o-HfO2 in Pca2_1, #29, Lu_Hf center, charge +1, spin 1, about C1 symmetry, nucleus: Lu with 7 O at 2.13 to 2.39 Å, part of the defect, 2.35 Å from the atom with the most spin by PBEsol on HSE06 geometries (remark: a lower, rearranged state exists; the electron may be partly the host's own; the isotropic part lacks core polarization) -> A_iso(¹⁷⁵Lu) -7.14 MHz, anisotropic ¹⁷⁵Lu hyperfine constant b (A∥ = a + 2b) 5.16 MHz